Calculated properties

PET-OMat-S (machine-learned potential) predicts that hexagonal MnCoGe (biaxially strained by +2.4% in the (10$\bar{1}$0) plane, cell otherwise fixed) has a strain energy per atom of 12.47 meV per atom and an average in-plane stress (tensile positive) of 6.271 GPa.

r²SCAN gives KSbS2 [C2/c] (-1.5% uniaxial strain along [010]) a strain energy per atom of 0.272 meV per atom and an applied uniaxial stress (σ > 0 for tension) of -0.201 GPa.

r2SCAN+rVV10 gives K$_{2}$Cd$_{2}$OSe$_{2}$ [No. 12] (biaxially strained by +3% in the (010) plane) a strain energy per atom of 7.682 meV per atom and an average in-plane stress (tensile positive) of 1.612 GPa.

r²SCAN predicts that AgZn$_{2}$GaSe$_{4}$ [No. 121] ([110] axis strained uniaxially by -2.4%) has a strain energy per atom of 2.931 meV per atom and an applied uniaxial stress (σ > 0 for tension) of -1.654 GPa.